{"formula": "Al1 Ga2 N3", "sg": "P-3m1", "case": "(10-10) surface plane, 7.7 Å thick film", "xc": "GGA-PBE", "mean distance to the nearest neighbour [Å]": 1.951, "distance between the film's outermost nuclei [Å]": 6.526, "shortest distance between two atoms [Å]": 1.850}
{"formula": "Pt2 Se6 V1", "sg": "C2/m", "case": "two-dimensional (2D) nanosheet, 1 monolayer", "xc": "PBE+D3(BJ)", "mean distance to the nearest neighbour [Å]": 2.515, "height between the outermost atoms [Å]": 2.961, "lattice constant a [Å]": 3.597, "lattice constant b [Å]": 18.61}
{"formula": "S1 Sn1 Te1", "sg": "P3m1", "case": "two-dimensional (2D) nanosheet, 3 ML", "xc": "r2SCAN+D3(BJ)", "mean distance to the nearest neighbour [Å]": 2.727, "height between the outermost atoms [Å]": 15.83, "mean spacing of the layers [Å]": 6.300}
{"formula": "ordered SnS0.75Se0.25", "sg": "Pm", "case": "two-dimensional (2D) nanosheet, 1 monolayer", "xc": "rev-vdW-DF2", "mean distance to the nearest neighbour [Å]": 2.648, "height between the outermost atoms [Å]": 8.502, "lattice constant a [Å]": 4.087, "lattice constant b [Å]": 4.335}
{"formula": "As6 Ga5 In1", "sg": "Cm", "case": "(010) surface plane, 12.2 Å thick film", "xc": "GGA-PBEsol", "mean distance to the nearest neighbour [Å]": 2.465, "distance between the film's outermost nuclei [Å]": 11.01, "shortest distance between two atoms [Å]": 2.436}
{"formula": "Cd1 Cl4 Sn1", "sg": "C2/m", "case": "two-dimensional (2D) nanosheet, 2 ML", "xc": "rev-vdW-DF2", "mean distance to the nearest neighbour [Å]": 2.699, "height between the outermost atoms [Å]": 8.800, "mean spacing of the layers [Å]": 5.784}
{"formula": "hcp Ag", "sg": "P63/mmc", "case": "(0001) surface, 14.5 Å film", "xc": "GGA-PBE", "mean distance to the nearest neighbour [Å]": 2.924, "distance between the film's outermost nuclei [Å]": 11.91, "shortest distance between two atoms [Å]": 2.923}
{"formula": "SnS2", "sg": "I-42d", "case": "(110) surface, 8.1 Å film", "xc": "GGA-PBEsol", "mean distance to the nearest neighbour [Å]": 2.340, "distance between the film's outermost nuclei [Å]": 7.903, "shortest distance between two atoms [Å]": 2.210}
{"formula": "ordered In0.5Ga0.5S", "sg": "P-3m1", "case": "two-dimensional (2D) nanosheet, 1 monolayer", "xc": "PBE+D3(BJ)", "mean distance to the nearest neighbour [Å]": 2.444, "height between the outermost atoms [Å]": 4.950, "lattice constant a [Å]": 3.721}
{"formula": "C1 Ge1 Si2", "sg": "R3m", "case": "(11-20) surface plane, 5.1 Å thick film", "xc": "GGA-PBEsol", "mean distance to the nearest neighbour [Å]": 1.998, "distance between the film's outermost nuclei [Å]": 4.704, "shortest distance between two atoms [Å]": 1.806}
{"formula": "In1 Se1", "sg": "Pnnm", "case": "(001) surface plane, 4.1 Å thick film", "xc": "GGA-PBEsol", "mean distance to the nearest neighbour [Å]": 2.654, "distance between the film's outermost nuclei [Å]": 3.192, "shortest distance between two atoms [Å]": 2.654}
{"formula": "ordered In0.5Ga0.5N", "sg": "Pmc2_1", "case": "(010) surface plane, 17.5 Å thick film", "xc": "GGA-PBEsol", "mean distance to the nearest neighbour [Å]": 1.985, "distance between the film's outermost nuclei [Å]": 15.42, "shortest distance between two atoms [Å]": 1.932}
{"formula": "Cu2 Ni1 Sn1", "sg": "Cmcm", "case": "(001) surface plane, 8.7 Å thick film", "xc": "GGA-PBE", "mean distance to the nearest neighbour [Å]": 2.591, "distance between the film's outermost nuclei [Å]": 6.980, "shortest distance between two atoms [Å]": 2.567}
{"formula": "Pb2SSe", "sg": "P4/mmm", "case": "(110) surface, 6.0 Å film", "xc": "GGA-PBEsol", "mean distance to the nearest neighbour [Å]": 2.714, "distance between the film's outermost nuclei [Å]": 2.877, "shortest distance between two atoms [Å]": 2.652}
{"formula": "Co1 Ni1 Si4", "sg": "Pmmn", "case": "(100) surface plane, 5.7 Å thick film", "xc": "GGA-PBE", "mean distance to the nearest neighbour [Å]": 2.314, "distance between the film's outermost nuclei [Å]": 3.913, "shortest distance between two atoms [Å]": 2.298}
{"formula": "Pt1 Si1 Sr1", "sg": "P2_13", "case": "(001) surface plane, 6.5 Å thick film", "xc": "GGA-PBEsol", "mean distance to the nearest neighbour [Å]": 2.542, "distance between the film's outermost nuclei [Å]": 5.050, "shortest distance between two atoms [Å]": 2.278}
{"formula": "ordered In0.8Ga0.2Te", "sg": "C2/m", "case": "(100) surface plane, 6.2 Å thick film", "xc": "GGA-PBEsol", "mean distance to the nearest neighbour [Å]": 2.889, "distance between the film's outermost nuclei [Å]": 5.256, "shortest distance between two atoms [Å]": 2.692}
{"formula": "HfZrSi2", "sg": "P21/m", "case": "(100) surface, 15.9 Å film", "xc": "GGA-PBE", "mean distance to the nearest neighbour [Å]": 2.613, "distance between the film's outermost nuclei [Å]": 14.36, "shortest distance between two atoms [Å]": 2.474}
{"formula": "Se1 Te5", "sg": "C2", "case": "(100) surface plane, 5.9 Å thick film", "xc": "GGA-PBEsol", "mean distance to the nearest neighbour [Å]": 2.901, "distance between the film's outermost nuclei [Å]": 3.342, "shortest distance between two atoms [Å]": 2.862}
{"formula": "delta-Ni2Si", "case": "(010) surface plane, 7.4 Å thick film", "xc": "GGA-PBEsol", "mean distance to the nearest neighbour [Å]": 2.283, "distance between the film's outermost nuclei [Å]": 5.678, "shortest distance between two atoms [Å]": 2.251}
{"formula": "Ge1 Si1 Ti1", "sg": "F222", "case": "(110) surface plane, 8.4 Å thick film", "xc": "r²SCAN", "mean distance to the nearest neighbour [Å]": 2.529, "distance between the film's outermost nuclei [Å]": 7.514, "shortest distance between two atoms [Å]": 2.482}
{"formula": "Ni2GeSi", "sg": "Pmn21", "case": "(100) surface, 5.0 Å film", "xc": "GGA-PBEsol", "mean distance to the nearest neighbour [Å]": 2.267, "distance between the film's outermost nuclei [Å]": 3.342, "shortest distance between two atoms [Å]": 2.228}
{"formula": "Mo1 S3 Se1 W1", "sg": "Cm", "case": "two-dimensional (2D) nanosheet, 2 ML", "xc": "PBE+D3(BJ)", "mean distance to the nearest neighbour [Å]": 2.422, "height between the outermost atoms [Å]": 9.460, "mean spacing of the layers [Å]": 6.164}
{"formula": "In4GaAs2Bi3", "sg": "I-4m2", "case": "(100) surface, 6.9 Å film", "xc": "GGA-PBE", "mean distance to the nearest neighbour [Å]": 2.769, "distance between the film's outermost nuclei [Å]": 5.410, "shortest distance between two atoms [Å]": 2.500}
{"formula": "ScTaO4", "sg": "I-4m2", "case": "(100) surface, 7.8 Å film", "xc": "r²SCAN", "mean distance to the nearest neighbour [Å]": 1.943, "distance between the film's outermost nuclei [Å]": 6.683, "shortest distance between two atoms [Å]": 1.814}
{"formula": "Cu4TiS4", "sg": "I-42m", "case": "(001) surface, 5.3 Å film", "xc": "GGA-PBE", "mean distance to the nearest neighbour [Å]": 2.222, "distance between the film's outermost nuclei [Å]": 2.931, "shortest distance between two atoms [Å]": 2.144}
{"formula": "O1 Pb2 S1", "case": "two-dimensional (2D) nanosheet", "xc": "GGA-PBE", "mean distance to the nearest neighbour [Å]": 2.628, "height between the outermost atoms [Å]": 2.516, "mean distance from O to its 4 nearest neighbours [Å]": 2.628, "mean distance from S to its 4 nearest neighbours [Å]": 2.628}
{"formula": "B2 N1 P1", "sg": "R3m", "case": "(11-20) surface plane, 5.8 Å thick film", "xc": "GGA-PBEsol", "mean distance to the nearest neighbour [Å]": 1.573, "distance between the film's outermost nuclei [Å]": 5.454, "shortest distance between two atoms [Å]": 1.433}
{"formula": "ordered Hf0.5Ti0.5S2", "sg": "Pc", "case": "(010) surface plane, 17.9 Å thick film", "xc": "GGA-PBE", "mean distance to the nearest neighbour [Å]": 2.417, "distance between the film's outermost nuclei [Å]": 17.04, "shortest distance between two atoms [Å]": 2.255}
{"formula": "Nb2STeSe2", "case": "sheet", "xc": "GGA-PBEsol", "mean distance to the nearest neighbour [Å]": 2.535, "height between the outermost atoms [Å]": 3.919, "lattice constant a [Å]": 6.844, "lattice constant b [Å]": 6.850, "mean distance from Se to its 3 nearest neighbours [Å]": 2.592, "mean distance from Te to its 3 nearest neighbours [Å]": 2.800}
{"formula": "As1 La1 Te1", "sg": "Pnma", "case": "(010) surface plane, 8.3 Å thick film", "xc": "r²SCAN", "mean distance to the nearest neighbour [Å]": 2.799, "distance between the film's outermost nuclei [Å]": 6.554, "shortest distance between two atoms [Å]": 2.424}
{"formula": "rocksalt CsI", "case": "(001) surface plane, 11.4 Å thick film", "xc": "GGA-PBEsol", "mean distance to the nearest neighbour [Å]": 3.795, "distance between the film's outermost nuclei [Å]": 7.624, "shortest distance between two atoms [Å]": 3.778}